DFT results

Q: What does r2SCAN on r2SCAN+rVV10 geometries give for a slab model of the tetragonal HfO₂ (112) surface (P42/nmc, free-standing, 8 cation layers) (indexed with a = 3.6 Å, b = 3.6 Å, c = 5.2 Å, 1 × (O → 2 F) per 36 Å² surface cell on each side) (remark: not checked against measurements; the bare film is only metastable; it may have no barrier to the lower form; only metastable)?
A: The E_sub per substitution of 2 F for one O on the pristine slab, using HF and producing H₂O (negative when energetically favoured) is -3.519 eV.

Q: What does PBEsol on r2SCAN+rVV10 geometries give for an unsupported 6-cation-layer (100) slab cleaved from ferroelectric o-ZrO₂ (Pca21) (c as the polar axis, uptake of 2 H₂O per surface in a 26 Å² cell) (remark: the same calculation in r2SCAN+rVV10 missed its lab check; the bare film is only metastable)?
A: The adsorption energy per H₂O relative to the bare film (negative if favorable) is -1.324 eV.